## potassium aluminium tetrafluoride (P2$_1$/m, No. 11)
r2SCAN results
C11: 61.8 GPa
C12: 28.5 GPa
C13: 35.3 GPa
C22: 135 GPa
C23: -0.6 GPa
C33: 97.8 GPa

## Al5 Co4 Nb1 (P4/mmm, No. 123)
r2SCAN results
intraband plasma frequency: 3.53 eV
root-mean-square Fermi velocity: 4.25 ×10⁵ m/s
ρλ: 18.7 ×10⁻¹⁶ Ω m²
minimum plasma frequency: 3.28 eV
maximum plasma frequency: 3.65 eV
resistivity–mean free path product along the best axis: 18.5 ×10⁻¹⁶ Ω m²

## Ag2 In3 Ni1 Y3 (P$\bar{6}$2m, No. 189)
r2SCAN results
intraband plasma frequency: 3.60 eV
root-mean-square Fermi velocity: 4.42 ×10⁵ m/s
ρλ: 17.9 ×10⁻¹⁶ Ω m²
minimum plasma frequency: 2.66 eV
maximum plasma frequency: 4.98 eV
resistivity–mean free path product along the best axis: 9.42 ×10⁻¹⁶ Ω m²

## Ag2 Ba1 Sn1 (R$\bar{3}$m, No. 166)
r2SCAN results
intraband plasma frequency: 4.03 eV
root-mean-square Fermi velocity: 7.76 ×10⁵ m/s
ρλ: 24.4 ×10⁻¹⁶ Ω m²
minimum plasma frequency: 2.23 eV
maximum plasma frequency: 4.68 eV
resistivity–mean free path product along the best axis: 18.8 ×10⁻¹⁶ Ω m²

## C16H20FeLiN (P-1)
r2SCAN with spin–orbit coupling results
VB spin splitting: 0.00 meV
α (VB spin splitting): 0.00 eV Å
magnitude of the conduction-band spin splitting: 0.00 meV
linear spin-splitting coefficient of the conduction band: 0.00 eV Å

## tricopper silicide (C2/m, No. 12)
r2SCAN results
resistivity–mean free path product along the worst axis: 10.9 ×10⁻¹⁶ Ω m²

## zirconium(I) chloride (P$\bar{3}$m1, No. 164)
r2SCAN+rVV10 results
formation energy per atom: -1.51 eV atom⁻¹
expt.: ZrCl (R-3m): formation enthalpy = -63 kcal/mol (single crystal, 298.15 K)

## Ge2 K6 O7 (P2$_1$/c, No. 14)
r2SCAN results
average atomic basin volume of potassium from Bader analysis: 20.3 Å^3
average atomic basin volume of germanium from Bader analysis: 8.2 Å^3
average atomic basin volume of oxygen from Bader analysis: 18.8 Å^3

## As3 Cu1 Na3 (C2/m, No. 12)
r2SCAN results
reflectivity for light of wavelength 450 nm: 30 %
reflectivity for light of wavelength 550 nm: 28 %
reflectivity for light of wavelength 633 nm: 33 %
reflectivity for light of wavelength 650 nm: 32 %

## Al3 Au3 La1 (Pmmn, No. 59)
r2SCAN results
principal component of the electric field gradient at the lanthanum site: -5.65 ×10²¹ V/m²
La quadrupolar asymmetry parameter η$_Q$: 0.24
La NQCC (absolute value): 28.1 MHz
highest-frequency La NQR line: 5.99 MHz

## Au2 Ba1 Ga1 Ge1 (I$\bar{4}$m2, No. 119)
r2SCAN results
mean net atomic charge of Ba from Bader analysis: 1.34 e
mean net atomic charge of Au from Bader analysis: -0.93 e
mean net atomic charge of Ga from Bader analysis: 0.38 e
mean net atomic charge of Ge from Bader analysis: 0.14 e

## Fe1 Ru2 V5 (I4/mmm, No. 139)
r2SCAN results
C11: 330 GPa
C12: 155 GPa
C13: 114 GPa
C33: 317 GPa
C44: 79.6 GPa
C66: 124 GPa

## O6 Pb2 Te1 Zn1 (C2/m, No. 12)
r2SCAN shifted to the HSE06 gap results
optical absorption edge at 1 μm⁻¹ (direct transitions only): 3.79 eV
calculated energy difference ΔE (absorption onset minus band gap): 0.96 eV
optical absorption edge at 10 μm⁻¹ (direct transitions only): 4.84 eV
direct absorption coefficient at 589 nm: 0.00 per μm
ideal solar cell efficiency for a 0.5 μm thick absorber with direct absorption only: 0.2 %

## Al11 Mg1 Ru1 (C2/m, No. 12)
r2SCAN results
resistivity–mean free path product along the worst axis: 16.5 ×10⁻¹⁶ Ω m²

## Mg8 Pd2 Rh1 (Immm, No. 71)
r2SCAN results
Rh 4d partial density of states at the Fermi level per eV per Rh atom: 0.45
Pd 4d partial density of states at the Fermi level per eV per Pd atom: 0.11

## Ba1 Cl4 Cs2 (Pbam, No. 55)
r2SCAN+rVV10 results
principal component of the electric field gradient at the cesium site: 4.61 ×10²¹ V/m²
Cs quadrupolar asymmetry parameter η$_Q$: 0.94
Cs NQCC (absolute value): 0.382 MHz
highest-frequency Cs NQR line: 0.074 MHz
principal component of the electric field gradient at the barium site: 8.65 ×10²¹ V/m²
Ba quadrupolar asymmetry parameter η$_Q$: 0.26

## Sr2VCl6 (P21/c)
r2SCAN+U+rVV10 results
E$_{hull}$: 0.0 meV/atom
theoretical density: 3.28 g/cm³

## Ru1 Y2 Zn3 (R$\bar{3}$m, No. 166)
r2SCAN results
optical dielectric constant (real part, 633 nm): -1.8
imaginary permittivity ε″ at 633 nm: 20

## EuYbSi4N7 (P63mc)
HSE06 results
calculated bandgap energy: 2.32 eV

## Eu2 Ge1 (Pnma, No. 62)
r2SCAN results
g(E$_F$): 0.22 per eV per atom

## Co1 La2 Y2 (C2/m, No. 12)
r2SCAN results
g(E$_F$): 1.16 per eV per atom

## Cu3 Mn1 O6 (Cmmm, No. 65)
r2SCAN+U results
Im ε$_{inter}$ at ħω = 3 eV: 9.5
Im ε$_{inter}$ at ħω = 5 eV: 3.3

## Ru2AlSn (P4/mmm)
r2SCAN results
average atomic basin volume of ruthenium from Bader analysis: 19.5 Å^3
average atomic basin volume of aluminum from Bader analysis: 5.6 Å^3
average atomic basin volume of tin from Bader analysis: 14.4 Å^3

## Cu3 O6 Ra1 Sm1 Sr1 (P4mm, No. 99)
r2SCAN results
remark: 4f levels left out
calculated bandgap energy: 0.00 eV

## Fe1 Mn2 O12 P3 (C2/c, No. 15)
r2SCAN+U results
formation energy per atom: -2.22 eV atom⁻¹

## Sc6CN2S3 (C2/m)
r2SCAN results
formation energy per atom: -1.94 eV atom⁻¹

## Ce1 Ho2 Na3 S6 (C2/m, No. 12)
r2SCAN shifted to the HSE06 gap results
remark: 4f levels left out
optical absorption edge at 1 μm⁻¹ (direct transitions only): 3.06 eV
calculated energy difference ΔE (absorption onset minus band gap): 0.12 eV
optical absorption edge at 10 μm⁻¹ (direct transitions only): 5.53 eV
direct absorption coefficient at 589 nm: 0.00 per μm
ideal solar cell efficiency for a 0.5 μm thick absorber with direct absorption only: 2.9 %

## Mo3 Si3 Ti2 (Ibam, No. 72)
r2SCAN results
Im ε$_{inter}$ at ħω = 3 eV: 19
Im ε$_{inter}$ at ħω = 5 eV: 10

## MgHfRuRh (F-43m)
r2SCAN results
remark: metallic, and in good metals electrons carry most of the heat
electronic contribution to the thermal conductivity at 300 K (Wiedemann–Franz law): 89 W m-1 K-1
K/G: 2.14
longitudinal wave velocity: 5.10 km s⁻¹
shear wave velocity: 2.74 km s⁻¹
average sound velocity: 3.06 km s⁻¹
Debye temperature: 363 K
minimum lattice thermal conductivity κ$_{min}$: 0.93 W m-1 K-1

## Fe2CuGa (I4/mmm)
r2SCAN results
principal component of the electric field gradient at the gallium site: -4.17 ×10²¹ V/m²
Ga quadrupolar asymmetry parameter η$_Q$: 0.00
Ga NQCC (absolute value): 17.3 MHz
highest-frequency Ga NQR line: 8.63 MHz

## Ga1 Ir2 Mg8 (C2/m, No. 12)
r2SCAN results
C11: 91.1 GPa
C12: 30.0 GPa
C13: 51.7 GPa
C22: 137 GPa
C23: 50.0 GPa
C33: 105 GPa

## As2 Cs1 Ga2 O7 Rb1 (Imm2, No. 44)
r2SCAN shifted to the HSE06 gap results
refractive index extrapolated to infinite wavelength: 1.70
clamped-ion dielectric permittivity ε(∞): 2.89
real refractive index (589 nm): 1.73
long-wavelength birefringence: 0.042
refractive-index anisotropy at 589 nm: 0.047
V$_d$: 35